First-principles data

V-Ga-Sn compound V2GaSn2 (Cmce) | DFT-r2SCAN | ħω_p: 1.10 eV | rms band velocity at the Fermi level: 1.76 ×10⁵ m/s | ρ0λ product: 77.8 ×10⁻¹⁶ Ω m² | smallest intraband plasma frequency: 0.70 eV | Drude plasma energy (maximum over directions): 1.37 eV | product of resistivity and electron mean free path along the most favourable axis: 54.1 ×10⁻¹⁶ Ω m²
Li-Fe-Pt compound LiFePt6 (Fm-3m) | DFT-r2SCAN | ħω_p: 5.85 eV | rms band velocity at the Fermi level: 5.35 ×10⁵ m/s | ρ0λ product: 8.31 ×10⁻¹⁶ Ω m² | degree of spin polarization of the current: 8 %